Calculated properties

We ran DFT-PBEsol on an interstitial helium atom at a ⟨100⟩-type edge dislocation in W (space group Im-3m) (dislocation with b = ⟨100⟩ lying along ⟨011⟩ in the (011) slip plane, defect–image distance 8.9 Å along the line) and found that its distance from He to its nearest atom (in the bulk) is 1.87 Å and its Löwdin charge of He (in the bulk) is 0.25 e.